## SnO (tin monoxide), ultrathin sheet, ΔL/L0 = +2.25% along the in-plane direction orthogonal to a shortest lattice vector, other dimensions clamped
DFT (PBE) results
electron affinity: 2.4 eV

## MnP2GeSe6, ultrathin sheet
DFT (PBEsol) results
electron affinity: 4.4 eV